DFT-r2SCAN run on Li2CaPbCl6 [R3], neutral Ca-on-Li antisite (site 2 of 2), 30-atom cell finished: net spin magnetization integrated over the cell = 1 Bohr magnetons, maximum local spin moment = 0.349 Bohr magnetons
DFT-r2SCAN run on tetragonal Ba2Au3Zn4Ge [P-4m2, No. 115], neutral Au self-interstitial, supercell size: 30 atoms finished: maximum host-atom displacement Δr_max = 0.562 angstrom
HSE12 run on trigonal RuNi [P3m1, No. 156], Cu at the Ni position (site 3 of 4), 25% Cu substitution finished: DOS within ~0.4 eV of EF = 0.629 states/eV per atom
DFT-HSE06 run on tetragonal La5AgZn4(110) surface [P4/mmm, No. 123], t_film = 5.3 Å (remark: doubtful: it includes the strain energy of another functional's geometry) finished: γ_surf = 0.87 J/m^2
DFT (LDA) run on monoclinic Na2Cu2CrTe4(010) surface [C2/m, No. 12], t_film = 4.0 Å finished: DOS within ~0.2 eV of EF = 0.321 states/eV per atom, spin polarisation in the vicinity of the Fermi level = 96.77 %, maximum local spin moment = 2.864 Bohr magnetons
DD-RSH-CAM run on orthorhombic YCuO3 [Pnma, No. 62], neutral O self-interstitial, supercell size: 40 atoms (remark: doubtful: the cells may be in different spin or electronic states, so their differences needn't come from the stated change) finished: computed maximum gap around the Fermi energy = 0.997 eV, computed energy of the lowest unoccupied state relative to the highest occupied state = 0.997 eV, maximum local spin moment = 1.283 Bohr magnetons
HSEsol run on η-manganese(II) nitride(110) surface, t_film = 4.0 Å (remark: not the ground state) finished: net magnetization = 2.60 Bohr magnetons per atom
DFT-PBEsol run on Cd5HgSe3Te3 [P3m1], neutral Se vacancy (site 2 of 3), 36-atom cell, from the pure elements finished: defect formation enthalpy ΔHf = 2.80 eV
DFT-PBEsol run on trigonal TiV3C2Ge2 [P3m1, No. 156], Al at the Ge position (6-fold site), 1 of 8 replaced finished: DOS within ~0.4 eV of EF = 0.596 states/eV per atom
DFT-r2SCAN run on LiCdBO3 [P-1], (110) surface, 13.1 Å film finished: γ_surf = 1.02 J/m^2
HISS run on monoclinic MgY3Cu8 [Cm, No. 8], Au at the Cu position (site 3 of 4), 1 of 24 replaced finished: DOS within ~0.4 eV of EF = 0.450 states/eV per atom
DFT-HSE06 run on monoclinic AgCu8In3 [Cm, No. 8], neutral missing In atom (next to 3 Ag, 12 Cu and 1 In), 36-atom host supercell, chemical potentials taken from the elemental phases (remark: doubtful: it includes the strain energy of another functional's geometry) finished: defect formation enthalpy ΔHf = 1.71 eV
DFT (LDA) run on orthorhombic ordered Ag7Sn0.5Ge0.5 [Amm2, No. 38], neutral missing Ag atom (site 3 of 7), supercell size: 32 atoms finished: DOS within ~0.4 eV of EF = 0.291 states/eV per atom
DFT-r2SCAN run on hexagonal TiPdGe [P-6m2, No. 187], neutral antisite Ti on the Ge sublattice, 36-atom host supercell, chemical potentials taken from the elemental phases finished: defect formation enthalpy ΔHf = 1.58 eV
optPBE-vdW run on orthorhombic TiRu6Al5(010) surface [Cmmm, No. 65], t_film = 12.7 Å finished: DOS within ~0.2 eV of EF = 0.871 states/eV per atom
DFT-r2SCAN run on rhombohedral UNi4Pt [R3m, No. 160] finished: atomic volume = 13.7 Å³/atom
DFT (LDA) run on Au2Cu4MgZn [C222] finished: DOS within ~0.4 eV of EF = 0.292 states/eV per atom
DFT-HSE06 run on BaCa3Sb2O [I4mm] finished: mass per unit volume = 4.297 g/cm3, avg. NN distance rNN = 2.775 angstrom, lattice parameter a = 4.778 angstrom, c = 17.50 angstrom, nearest-neighbor distance averaged over Ca atoms = 2.379 angstrom
DFT-PBEsol run on tetragonal TiPt8 [I4/mmm, No. 139] finished: DOS within ~0.4 eV of EF = 0.823 states/eV per atom
DFT-r2SCAN run on orthorhombic RaSrCdSb2(110) surface [Cmc21, No. 36], t_film = 9.4 Å finished: computed minimum vertical band gap = 1.114 eV
PET-MAD-S 1.6 (machine-learned potential) run on monoclinic LaCN2Cl [P21/m, No. 11] finished: K0 = 76 GPa
r²SCAN+D3(BJ) run on rhombohedral AgAl6 [R-3m, No. 166], neutral antisite Ag on the Al sublattice (site 1 of 3), supercell of 28 atoms, under silver-rich conditions (remark: doubtful) finished: defect formation enthalpy ΔHf = 0.35 eV
DFT-HSE06 run on HoOF [R-3m], (10-11) surface, 6.4 Å film finished: maximum local spin moment = 3.939 Bohr magnetons
PBEsol+DMFT run on tetragonal NbPt2(110) surface [I4/mmm, No. 139], t_film = 4.8 Å finished: maximum PM-phase persistent d-shell moment = 0.136 Bohr magnetons, maximum instantaneous local moment of a d shell = 1.723 Bohr magnetons, quasiparticle mass enhancement factor m*/mb = 1.081
DFT-r2SCAN run on Mg8Pd2Sn3 [Cmmm], (100) surface, 13.0 Å film finished: avg. NN distance rNN = 2.778 angstrom, height difference between the highest and lowest nuclei in the film = 12.53 angstrom, minimum interatomic distance = 2.703 angstrom
rVV10 run on monoclinic ordered Sb2S1.5Se0.5Te [Cm, No. 8], Sn at the Sb position (next to 6 Te), 1 of 12 replaced finished: lattice parameter a = 7.192 angstrom, b lattice parameter = 4.111 angstrom, c = 19.41 angstrom, mean dopant-site bond length (CN = 6) = 3.105 angstrom, change in average atomic volume = 0.336 %
PET-OMat-S (machine-learned potential) run on monoclinic K2NaAu3C6 [C2/m, No. 12] finished: Hill shear modulus = 15.87 GPa, Hill Young's modulus EH = 41.36 GPa, max. Γ phonon freq. (computed cell) = 1987 cm^-1, enthalpy of mixing ΔH_mix from the P4/mmm end members NaAuC2 and KAuC2 = 10.62 meV per atom, ν (Hill average) = 0.303, isotropic aggregate VP = 3.490 km s⁻¹
PBEsol+DMFT run on monoclinic HfTiNiSi3 [Pm, No. 6] finished: maximum PM-phase persistent d-shell moment = 0.172 Bohr magnetons, maximum instantaneous local moment of a d shell = 1.638 Bohr magnetons, quasiparticle mass enhancement factor m*/mb = 1.199
rMS-RPBEl run on HoAu2In [Fm-3m] finished: computed band-gap energy = 0.00 eV
DFT-r2SCAN run on hexagonal Ba5Ga5Si [P-6m2, No. 187], neutral antisite Si on the Ga sublattice (4-fold site), supercell size: 33 atoms finished: average outward displacement of the defect's nearest neighbors = -0.023 angstrom, maximum host-atom displacement Δr_max = 0.054 angstrom
DFT-PBEsol run on tetragonal ScHfTi2Sb2(100) surface [I4mm, No. 107], t_film = 9.9 Å finished: γ_surf = 1.74 J/m^2
DFT-HSE06 run on tetragonal Np2Pd2In [P4/mbm, No. 127] (remark: not the ground state) finished: DOS within ~0.2 eV of EF = 0.497 states/eV per atom, spin polarisation in the vicinity of the Fermi level = 8.27 %, maximum local spin moment = 3.646 Bohr magnetons